- Sr2CrTaO6 (space group P4/mcc): PBEsol+SOC (remark: not the ground state; doubtful: it includes the strain energy of another functional's geometry) energy relative to the I4/m order 35.67 meV/atom